formula & symmetry & functional & transverse speed of sound in a polycrystal [km/s] & elastic Debye temperature [K] \\
\hline
Hf$_2$BiNaO$_6$ & Imm2 & HISS+SOC & 3.169 & 443.1 \\